We ran DFT-LDA on wurtzite Al0.67Sc0.33N containing 25 at.% gallium relative to total cations (σ = 0, monodomain, single SQS configuration, Al20Sc16Ga12N48) (remark: not checked against measurements) and found that its piezoelectric constant e33 is 2.42 C/m², its piezoelectric constant e31 is -0.73 C/m², its piezoelectric constant e15 is -0.28 C/m² and its effective piezoelectric stress coefficient e31,f of a clamped film is -2.33 C/m².
We ran PBE0-D3(BJ)//ωB97X-D3(BJ) on the reaction HfCl(NH3)(g) + e⁻ → HfCl⁺(g) + NH3(g) + 2e⁻ (remark: not checked against measurements) and found that its thermochemical onset at 0 K is 8.06 eV.
We ran RPBE//r2SCAN+rVV10 on the ligand transfer Cl* + HCOOH → HCOO* + HCl, which hands HCOO to a top Cu atom (originally bonded to 4 Cl) on CuCl2 surface with (001) orientation (periodic surface cell, 1.67 nm² in area) (remark: not checked against measurements; a lower magnetic state may exist; its electronic state is in doubt) and found that its adsorption energy E_ads prior to reaction, with negative values for exothermic adsorption is 0.09 eV, its energy of the separated products relative to the separated reactants is 1.06 eV, its reaction energy from the separated reactants to the adsorbed products, before desorption is 1.10 eV and its energy change on desorption of the gaseous product is -0.04 eV.
We ran DFT (PBEsol) on Si in an interstitial position in carbon in Fd-3m (charge-neutral, N↑ − N↓ = 2) (remark: from a small supercell, whose images affect the defect strongly) and found that its d(Si–C) to the closest C atom is 1.68 Å, its Si–C stretching force constant for the nearest C atom is 27.9 eV/Å², its d(Si–C) for the 2nd closest C atom is 1.72 Å, its bond-stretching force constant between silicon and its 2nd closest carbon atom is 26.9 eV/Å², its Si–C distance (3rd to 4th nearest C atoms) is 1.72 Å and its Si–C stretching force constant for the 3rd to 4th nearest C atoms is 28.6 eV/Å².
When the reaction Hf(NEtMe)4 → HfC12H32N4(H)* (in which the surface's O-H bond parts, with what it took from the surface in brackets; Hf(NEtMe)4 = tetrakis(ethylmethylamido)hafnium) at a full inhibitor layer of butylphosphonic acid (bound by BuPO3H2 + OH* → PC4H10O3* + H2O; 3.3 per nm²), less one molecule per cell, on amorphous HfO2 with 6.7 OH/nm² (A = 1.19 nm², P = 10 Pa) is calculated with transition-state theory on optB88-vdW//r2SCAN+rVV10 (remark: not checked against measurements; from a constrained structure, not a true saddle; one patch of a glass that a learned potential made; the product can fall back, so it assumes a further step that takes 1 s; with estimated vibrations), the log10 of the net rate per site in s⁻¹ at 150 °C, ignoring competing reactions is 3.1, the log10 of the net rate per site in s⁻¹ at 250 °C, ignoring competing reactions is 1.5 and the log10 of the net rate per site in s⁻¹ at 350 °C, ignoring competing reactions is -1.7.
We ran r2SCAN meta-GGA on Ge migration by the interstitial mechanism in beta-Si3N4 in P63/m (path: the lowest for long-range travel along one line, charge 0) (remark: not checked against measurements) and found that its migration barrier at a hydrostatic volumetric strain of -1.5% is 0.046 eV, its migration barrier at a hydrostatic volumetric strain of +1.5% is 0.059 eV, its E_m at -2% biaxial (001) in-plane strain is 0.075 eV, its E_m at +2% biaxial (001) in-plane strain is 0.035 eV, its hopping barrier at ε = -1% under uniaxial stress σ ∥ [100] is 0.119 eV and its hopping barrier at ε = +1% under uniaxial stress σ ∥ [100] is 0.073 eV.
When wz-AlN:B,La with 12.5% B and 12.5% La as percentages of all cation sites (σ = 0, monodomain, single SQS configuration, Al36B6La6N48) is calculated with r2SCAN meta-GGA (remark: not checked against measurements), the piezoelectric constant e33 is 1.60 C/m², the piezoelectric constant e31 is -0.18 C/m², the piezoelectric constant e15 is -0.66 C/m² and the effective piezoelectric stress coefficient e31,f of a clamped film is -0.78 C/m².
We ran HSE06 hybrid DFT on Al2CuMg in Cmcm (remark: not checked against measurements) and found that its ballistic-limit conductance per cross-sectional area, current crossing the (111) plane is 0.652 ×10¹⁵ S/m² and its ⟨G/A⟩ in the ballistic limit, averaged over all plane normals is 0.615 ×10¹⁵ S/m².
We ran r2SCAN+rVV10 on a gain peak (mostly the bend of OH bonded to Hf and Si) in the infrared difference spectrum (after less before, reacting groups only, field normal to the surface, 20 cm-1 line width) of the step O-H* + HfBr4 → O-HfBr3* + HBr on α-cristobalite SiO2(101) with a single-silanol density of 4.9 nm⁻² (computational cell 1.6 nm² in area) (remark: not checked against measurements; the product may have lower forms) and found that its infrared intensity per cell of a single line as high as the gain peak is 130 km/mol.
We ran HSE06 ΔSCF on an O atom (bonded to 1 H at 0.99 Å and 2 Si at 1.74 to 1.88 Å; bonded to the added H; 1.1 Å into the amorphous SiO2 from the interface) at interstitial H (charge +1; 1.3 Å into the amorphous SiO2 from the interface) in a stack of SiO2 on Si0.75Ge0.25(110) strained to Si (remark: atoms' shifts narrowly missed their lab check; one small model of the interface) and found that its O 1s CLS vs. the same atom with the defect absent is 3.15 eV.
We ran HSE06 on r2SCAN geometries on an O atom (bonded to 1 In, 1 Ga and 2 Zn; 3.65 Å from the defect) at an O vacancy (charge +2; the missing O was bonded to 1 In, 2 Ga and 1 Zn; nearest metals Zn at 2.0 Å, In at 2.1 Å, Ga at 2.2 Å, Ga at 2.3 Å and In at 3.7 Å) in amorphous mixed oxide of indium, gallium and zinc in the atomic proportions 3:1:2 (remark: such values missed their lab check; a learned potential made the glass; includes a lasting rearrangement of the glass) and found that its ¹⁷O quadrupolar coupling constant C_Q is -3.50 MHz.
We ran HSE06 on r2SCAN geometries on an O atom (neighbours Zn at 1.96 Å (which has 4 O), In at 2.04 Å (5 O), In at 2.14 Å (5 O); 3.66 Å from the defect) at an O vacancy holding two H (charge +1; as two H on metals; the missing O was bonded to 2 In and 1 Zn; nearest metals Zn at 1.8 Å, In at 2.1 Å, In at 2.2 Å, In at 3.2 Å and In at 3.4 Å) in indium zinc oxide (amorphous, 1 In per 1 Zn) (remark: a learned potential made the glass; the structure isn't a minimum in HSE06; this form is never the stable one in HSE06) and found that its s-like net spin within the atom's PAW radius is 0.001 electrons and its atomic p spin population (PAW sphere) is 0.040 electrons.